DFT results

At the HSE06+D3 level, HfTiSnSe3S3 [Cm] shows a density ρ of 5.280 g cm⁻³, a mean NN distance of 2.514 Å, a unit cell dimension a of 13.92 Å, a length of lattice vector b of 3.622 Å, a c of 8.872 Å and an interaxial angle β in the conventional cell of 107.5 °.